Within DD-RSH-CAM with spin-orbit coupling, CuCd₂AlTe₄ in I4̄2m, no. 121 is found to have a calculated DD-RSH-CAM Eg(min. direct) − Eg(fundamental) of 0.00 eV. LaBiGa₂O₆ in Cmc2₁, no. 36 was studied in DD-RSH-CAM with spin-orbit coupling, where its calculated DD-RSH-CAM Eg(min. direct) − Eg(fundamental) equals 0.13 eV. Within DD-RSH-CAM with spin-orbit coupling, Ti₂OsIr₂Ge₂ in I4̄2d, no. 122 is found to have a calculated DD-RSH-CAM Eg(min. direct) − Eg(fundamental) of 0.00 eV. Within DD-RSH-CAM with spin-orbit coupling, Na2Ge2Se5 in Pna21 is found to have a calculated DD-RSH-CAM Eg(min. direct) − Eg(fundamental) of 0.00 eV. Within DD-RSH-CAM with spin-orbit coupling, trirutile zinc tantalate is found to have a calculated DD-RSH-CAM Eg(min. direct) − Eg(fundamental) of 0.00 eV. ordered Cd₀.₇₅Zn₀.₂₅O in R32, no. 155 was studied in DD-RSH-CAM with spin-orbit coupling, where its calculated DD-RSH-CAM Eg(min. direct) − Eg(fundamental) equals 0.00 eV. Within DD-RSH-CAM, K₄Ti₃S₁₄ in C2/c, no. 15 is found to have a calculated DD-RSH-CAM Eg(min. direct) − Eg(fundamental) of 0.09 eV. HgAl2SiO6 in C2 was studied in DD-RSH-CAM with spin-orbit coupling, where its calculated DD-RSH-CAM Eg(min. direct) − Eg(fundamental) equals 0.08 eV. Within DD-RSH-CAM with spin-orbit coupling, MgCd2Se2S in Cmc21 is found to have a calculated DD-RSH-CAM Eg(min. direct) − Eg(fundamental) of 0.00 eV. Zn3Ga7Ge3N13 in P63 was studied in DD-RSH-CAM with spin-orbit coupling, where its calculated DD-RSH-CAM Eg(min. direct) − Eg(fundamental) equals 0.00 eV. Ca₃Cd₂As₂Se₂ in R3̄m, no. 166 was studied in DD-RSH-CAM with spin-orbit coupling, where its calculated DD-RSH-CAM Eg(min. direct) − Eg(fundamental) equals 0.03 eV. beta-bismuth(III) arsenate was studied in DD-RSH-CAM with spin-orbit coupling, where its calculated DD-RSH-CAM Eg(min. direct) − Eg(fundamental) equals 0.16 eV. Within DD-RSH-CAM with spin-orbit coupling, BaWS₄ in I4₁/a, no. 88 is found to have a calculated DD-RSH-CAM Eg(min. direct) − Eg(fundamental) of 0.08 eV. In₂AlAs₃ in Cmc2₁, no. 36 was studied in DD-RSH-CAM with spin-orbit coupling, where its calculated DD-RSH-CAM Eg(min. direct) − Eg(fundamental) equals 0.00 eV. MgNb₂O₄ in Pnnm, no. 58 was studied in DD-RSH-CAM with spin-orbit coupling, where its calculated DD-RSH-CAM Eg(min. direct) − Eg(fundamental) equals 0.08 eV. Cu₂ZnHfTe₄ in I4̄, no. 82 was studied in DD-RSH-CAM with spin-orbit coupling, where its calculated DD-RSH-CAM Eg(min. direct) − Eg(fundamental) equals 0.39 eV. MgZn3O4 in Cm was studied in DD-RSH-CAM with spin-orbit coupling, where its calculated DD-RSH-CAM Eg(min. direct) − Eg(fundamental) equals 0.00 eV. CdZn₂Se₃ in Cc, no. 9 was studied in DD-RSH-CAM with spin-orbit coupling, where its calculated DD-RSH-CAM Eg(min. direct) − Eg(fundamental) equals 0.00 eV. Within DD-RSH-CAM with spin-orbit coupling, AlTaN₂ in P6₃/mmc, no. 194 is found to have a calculated DD-RSH-CAM Eg(min. direct) − Eg(fundamental) of 0.43 eV. aluminium tantalate in P2/c, no. 13 was studied in DD-RSH-CAM with spin-orbit coupling, where its calculated DD-RSH-CAM Eg(min. direct) − Eg(fundamental) equals 0.25 eV. Within DD-RSH-CAM with spin-orbit coupling, ordered Ba₂.₅Sr₀.₅MgSi₂O₈ in C2, no. 5 is found to have a calculated DD-RSH-CAM Eg(min. direct) − Eg(fundamental) of 0.00 eV. Within DD-RSH-CAM, BeScAlO₄ in Pnma, no. 62 is found to have a calculated DD-RSH-CAM Eg(min. direct) − Eg(fundamental) of 0.00 eV. Within DD-RSH-CAM with spin-orbit coupling, Cd₆(OH)S₅Cl in P2₁/m, no. 11 is found to have a calculated DD-RSH-CAM Eg(min. direct) − Eg(fundamental) of 0.00 eV. Within DD-RSH-CAM, BeB₂ON₂ in Cmc2₁, no. 36 is found to have a calculated DD-RSH-CAM Eg(min. direct) − Eg(fundamental) of 0.00 eV.